We ran r²SCAN+rVV10 on the band of the Si-H stretch of SiH bonded to three Si (3 modes per cell) at the reacting site after the step BH3(g) → BH2* + H* (at two bonded surface atoms (bare Si and bare Si)) on Si(110) with adsorbed H covering the rest of the surface (supercell cross-section 1.3 nm²) (remark: the product may have lower forms) and found that its avg. bond length (stretching bonds) is 1.492 Å and its axial component of the bond's Cartesian interatomic force constant is 16.0 eV/Å².
We ran r²SCAN+rVV10 on the band of the Si-O stretch of OH bonded to Si (mixed with the bend of OH bonded to Si; motion of the slab's own bonds; the lower in wavenumber of 2 such; 2 modes per cell) at the reacting site before the step O-MoCl4* + H2O → O-MoCl3(OH)* + HCl (earlier: MoCl5 binds at O-H and loses Cl as HCl) on hydroxylated α-cristobalite SiO₂(101) (single silanols, 4.9 OH/nm²) (supercell cross-section 1.6 nm²) and found that its avg. bond length (stretching bonds) is 1.626 Å, its axial component of the bond's Cartesian interatomic force constant is 26.7 eV/Å² and its share of the assigned vibration in the band is 51 %.